Computed values

G₀W₀@r2SCAN + r2SCAN relaxation energies gives a Cr_i center in ceria (cerium(IV) oxide) (remark: a lower state may be missing; less sure for a partly filled d or f shell; r2SCAN misplaces the host's 4f levels; an unsure finite-size correction; a charge may not be stable; the host's gap may be too narrow; not converged with the cell's size; not checked against measurements) a transition level above valence band (+6/+5) of 0.16 eV. r2SCAN with half a core hole gives an O atom (neighbours Ga at 1.80 Å (which has 4 O), Zn at 1.93 Å (4 O), In at 2.25 Å (6 O)) in amorphous InGaZnO4 (cooled at 270 K/ps) (defect-free, quenched sample 4, 1 eV broadening, energy scale calibrated to ZnO's measured peak) (remark: such values missed their lab check; a learned potential made the glass) a peak energy of the O K-edge absorption (5th of 5 peaks) of 546.4 eV. RPBE ΔSCF on r2SCAN+rVV10 geometries gives a C atom (bonded to 3 H and C; one of 3 alike) of intact adsorbed (2,4-dimethylpentadienyl)(ethylcyclopentadienyl)ruthenium on bare Ru(0001) surface (adsorbed at an areal density of 0.99/nm²) (remark: not checked against measurements; partly dissociated, with a bond stretched by over 18%) a core-level C 1s binding-energy shift (relative to C bonded to 3 H and C in gaseous Ru(EtCp)(dmpd), C-C 1.50 Å, after adding the adsorbate-free surface's work function) of -0.29 eV. r2SCAN+rVV10//rev-vdW-DF2 predicts that the reaction AlH(CH3)2* → AlH(CH3)* + CH3* on Al/Ni-terminated NiAl(110) precovered with 3.2 PF3 per nm² (0.94 nm² cell) (remark: this method puts whole depositions too far uphill) has a reaction energy (each species adsorbed separately) of -0.21 eV. PBEsol on HSE06 geometries predicts that the V_O–Ti_Hf pair in polar orthorhombic hafnium dioxide (Pca21, No. 29) (charge +1, spin 1/2, on the O site with 4 Hf at a mean 2.18 Å, about C1 symmetry, nucleus: Hf with 7 O at 2.09 to 2.24 Å, 3.69 Å from the atom with the most spin) (remark: the electron may be partly the host's own) has a net spin on the atom (in its Voronoi cell) of 0.005 electrons. r2SCAN+rVV10 gives the etch step *OH + *OH → *O + H2O(g) (H2O forming from OH and a neighbouring OH; once the site has reacted with 2 HBr) on pristine bixbyite In2O3(111) (simulation cell of 1.78 nm²) (remark: not checked against measurements; the initial surface may have a lower form) an activation barrier of 1.51 eV. DFT-r2SCAN predicts that an In atom (bonded to 5 O; 3.70 Å from the defect) at an O vacancy holding one H (charge -1; as H on metal; the missing O was bonded to 1 In and 2 Ga; nearest metals In at 1.7 Å, Ga at 1.9 Å, Ga at 1.9 Å, Ga at 3.2 Å and Ga at 3.6 Å) in a-In–Ga–Zn–O with cation ratio In:Ga:Zn = 1:4:1 (remark: not checked against measurements; a learned potential made the glass; metals trap two of the electrons, and in HSE06 such forms are almost never as stable as charge +1; without the cell's charged background, about 0.2 eV higher per unit of positive charge; with the core hole its sign may differ) has an initial-state In 1s binding-energy shift (relative to its element's mean in the defect-free film) of 0.05 eV and an initial-state In 1s binding-energy shift (relative to the same atom without the defect) of -0.17 eV. DFT-r2SCAN gives an In atom (bonded to 5 O; 2.40 Å from the defect) at an O vacancy (charge +2; the missing O was bonded to 3 In and 1 Zn; nearest metals In at 2.0 Å, Zn at 2.3 Å, In at 2.4 Å, In at 2.7 Å and In at 3.5 Å) in amorphous In-Zn oxide (In:Zn = 1:3) (remark: not checked against measurements; a learned potential made the glass; includes a lasting rearrangement of the glass; without the cell's charged background, about 0.2 eV higher per unit of positive charge; with the core hole its sign may differ) an initial-state In 1s binding-energy shift (relative to its element's mean in the defect-free film) of 0.17 eV and an initial-state In 1s binding-energy shift (relative to the same atom without the defect) of 0.10 eV. harmonic transition-state theory on optB88-vdW//rev-vdW-DF2 predicts that SiH4* → SiH3* + H* on O-precovered, Si-terminated tetragonal WSi2(112) (14.5 O/nm²) (in-plane cell area 1.24 nm²) (remark: the same calculation in rev-vdW-DF2 missed its lab check on clean surfaces' barriers; the surface itself rearranges; the layer has a lower arrangement that the search missed; the barrier may be too high, as the path starts above the reactants' lowest state; the layer rearranges into a higher form than its reference, and a lower one may exist; may include a further rebuilding of the surface) has a log10 of the forward rate constant in s⁻¹ (200 °C) of -12.9, a log10 of the forward rate constant in s⁻¹ (300 °C) of -8.6 and a log10 of the forward rate constant in s⁻¹ (400 °C) of -5.6. DD-PBE0 on r2SCAN geometries predicts that an extra Rh atom in amorphous GeSe2 (Fermi level at mid-gap) (remark: not checked against measurements; a learned potential made the glass; the guest binds to a flaw of the glass in some cells) has a most stable charge state of 1 e. PBEsol on HSE06 geometries gives the O_i–Sc_Si pair in 4H-carborundum (4H polytype, charge 0, spin 1/2, on the quasi-cubic site of Si, about Cs symmetry, nucleus: Si with 1 O at 1.66 Å and 3 C at 1.84 to 1.86 Å, 2.66 Å from the atom with the most spin) a net spin on the atom (in its Voronoi cell) of 0.014 electrons. ωB97M-V//ωB97X-D3(BJ) predicts that the reactant complex of the gas-phase abstraction Ru(cymene)(chd) + CH3 → Ru(cyclo[C(CH(CH2)(CH3))CHCHC(CH3)CHCH])(chd) + CH4 (doublet; chd: 1,3-cyclohexadiene, cymene: p-cymene) (remark: not checked against measurements) has an enthalpy at 298 K relative to the separated reactants of -5.8 kJ/mol. RPBE//r2SCAN+rVV10 gives the removal of one surface atom as YCl3(g) on hydroxyl-terminated bixbyite Y2O3(111) (3.1 bridging OH nm⁻²) with an additional 3.1 HCl nm⁻² adsorbed (surface area of 1.94 nm² per cell) (remark: not checked against measurements; a rebuilt layer, which a real surface needn't reach; an upper bound) a removal energy (at the easiest site found, with any ligands taken from the surface) of 5.09 eV. ωB97M-V/SMD//B3LYP-D4 gives the third intermediate in the aqueous cleavage of the Si-N bond of Si(NH2)2F-NHSiH3 (a cluster model of silicon nitride) by HF2⁻ with NH4⁺ (3 further explicit waters, etchant at 1 mol/L, its parts already together, associative path; at this point: adduct) a Si-O Wiberg bond order (new bond) of 0.47. r2SCAN+rVV10 predicts that a bilayer of MoSiGeN4 (N-Ge-N-Mo-N-Si-N from the bottom) on MoSi2N4 with its upper layer shifted 1/6 of the cell's long diagonal from AbBcBbA AcCbCcA stacking (sites lettered from the bottom, anions in capitals, strained to a common lattice, AbBcBbA BaAcAaB is at 1/3) (remark: not checked against measurements) has an energy relative to AbBcBbA BaAcAaB stacking of 54.50 meV per unit cell, an interlayer spacing between the facing atomic planes of 3.154 Å and an electrostatic potential step (vacuum above minus below) of 583.2 mV. DFT-HSE06 predicts that polar Pca2₁ HfO2 with cation-site fractions of 6.25% Sr and 12.5% Nb (unstressed, disorder represented by a single Hf26Nb4Sr2O64 quasirandom cell) (remark: not checked against measurements) has a mean optical permittivity of 4.53.